First-principles data

| Crystal | Space group | Theory | Remark | Energy of mixing ΔE_mix (reference states: Na3VTe4 and Na3TaTe4, both in space group I-43m) [meV/atom] |
|---|---|---|---|---|
| Na9TaV2Te12 (sodium tantalum vanadium telluride) | P3m1 | B1WC | doubtful: it includes the strain energy of another functional's geometry | 0.986 |